At the r²SCAN level, YAl₂CNO in R3̄m, No. 166 (using the ScAl₂CNO cell parameters) shows a ⟨d_NN⟩ of 1.943 Å and a ⟨d⟩ from the Y site to its 6 NNs of 2.315 Å. At the WC level, ZrSn₂S₆ (zirconium tin sulfide) in P3̄1m, No. 162 shows a calculated electronic band gap of 0.45 eV. At the HSE level, Ge₂Al₂S₅ in P3̄m1, No. 164 (using the Ge₂Ga₂S₅ cell parameters) shows a calculated lowest direct bandgap of 1.119 eV. According to GAM, intermetallic Al₄Co₅ in I4/mmm, No. 139 (using the Fe₄Co₅ cell parameters) (remark: doubtful) has a spin polarization near the Fermi level of -65.90 %. According to GGA-PBEsol, intermetallic Zr₆RuCd₂ in P6̄2m, No. 189 has a ΔE_f of -0.17 eV/atom. According to GGA-PBEsol, 5H-BaCrO3 in P-3m1 (remark: not the ground state) has a volume per atom of 12.2 Å^3/atom. According to HSE, TlZnSbBr₆ in P312, No. 149 has a calculated electronic band gap of 3.36 eV. At the r²SCAN level, Ba₃Nb₂ZrO₉ (barium niobium zirconium oxide) in P3̄m1, No. 164 shows a density of states within about 0.4 eV of the Fermi energy of 0.239 states/eV per atom. At the r²SCAN level, WTaMoCo5 in Cm shows a volume per atom of 12.3 Å^3/atom. According to GAM, intermetallic Pt₅Cu₃ in Cmmm, No. 65 has a volume per atom of 14.7 Å^3/atom. At the GGA-PBEsol level, Pt5AlGe in P4/mmm (remark: without LO-TO splitting) shows a highest Γ-point phonon frequency of 253 cm-1. At the HSE12 level, Cs2Cd2SbBi in P4mm shows a density of states within about 0.2 eV of the Fermi energy of 0.046 states/eV per atom. At the r²SCAN level, Cd₂GeSe₄ in I4̄2m, No. 121 shows a crystal density of 5.056 g/cc, a ⟨d_NN⟩ of 2.452 Å, a cell parameter a of 6.170 Å, a lattice parameter c of 10.58 Å and a ⟨d⟩ from the Se site to its 3 NNs of 2.565 Å. According to HSE, GaSbSe in Cm, No. 8 (under an applied pressure of 4 GPa) has a calculated electronic band gap of 1.32 eV. According to r2SCAN+D3(BJ), NbSn₂Se₆ (niobium tin selenide) in C2/m, No. 12 has a ⟨d⟩ from the Se site to its 3 NNs of 2.685 Å. At the GGA-PBEsol level, Mn8FeCoZn2 in I4/mmm (remark: not the ground state; doubtful) shows a B_0 of 172 GPa.